{"compound": "L21 CrCo₂Si", "method": "WC", "density of states within about 0.2 eV of the Fermi energy [states/eV per atom]": 0.556, "mean Fermi speed [10⁵ m/s]": 1.892, "spin polarisation near the Fermi level [%]": 98.80, "maximum local spin moment [μ_B]": 1.935}
{"compound": "Zr3TiO8", "space_group": "Amm2", "system": "at 12 GPa", "method": "GGA-PBEsol", "atomic volume [A^3/atom]": 10.2}
{"compound": "NiIBr", "system": "sheet", "method": "HSEsol", "calculated Eg [eV]": 2.20}
{"compound": "SnGe", "space_group": "P6₃mc, No. 186", "system": "+0.8% strain applied along the [112̄0] axis", "method": "r²SCAN", "remark": "without LO-TO splitting", "highest Γ-point phonon frequency [cm⁻¹]": 235}
{"compound": "Ca₂ZnCl₆", "system": "sheet", "method": "HSE06@PBE", "calculated smallest direct gap [eV]": 5.899}
{"compound": "ZnSiN₂", "space_group": "P3m1, No. 156", "system": "+0.5% strain applied along the [0001] axis", "method": "PET-OMAD-S (machine-learned potential)", "wavenumber of the lowest-lying optical phonon at the Brillouin zone centre (negative if imaginary) [cm⁻¹]": 167.7}
{"compound": "SnGeSi₆", "space_group": "R3m, No. 160", "system": "+3.6% (0001) biaxial strain", "method": "AM05", "atomic volume [A^3/atom]": 23.5}
{"compound": "Ga₆AlN₇", "space_group": "C2/m, No. 12", "method": "GGA-PBE", "atomic volume [A^3/atom]": 9.5}
{"compound": "cubic SrTiO3", "space_group": "Pm-3m", "system": "-0.8% uniaxial strain along [111]", "method": "GGA-PBEsol", "ΔE vs. the undeformed cell [meV/atom]": 0.722, "uniaxial stress (tension positive) [GPa]": -2.299}
{"compound": "KNaVF₆", "space_group": "F4̄3m, No. 216", "system": "-2% (001) biaxial strain", "method": "rSCAN", "remark": "doubtful: the run may have ended in a false, metastable or unconverged electronic or spin state", "density of states within about 0.2 eV of the Fermi energy [states/eV per atom]": 0.600, "spin polarisation near the Fermi level [%]": 100, "maximum local spin moment [μ_B]": 0.978}
{"compound": "Tl₂ZnTiS₄", "space_group": "C2/m, No. 12", "method": "PET-MAD-S 1.6 (machine-learned potential)", "atomic volume [A^3/atom]": 22.1}
{"compound": "B1 TaC", "system": "+3% strain applied along the [001] axis", "observed": "unstrained TaC (Fm-3m): density = 14.48 g/cm³ (theoretical (fully dense))", "method": "GGA-PBEsol", "calculated density [g/cm³]": 14.28, "mean nearest-neighbour distance [Å]": 2.214, "shortest C nearest-neighbour distance [Å]": 2.214, "maximum first-shell bond length around carbon [Å]": 2.288, "average transverse strain [%]": -0.348}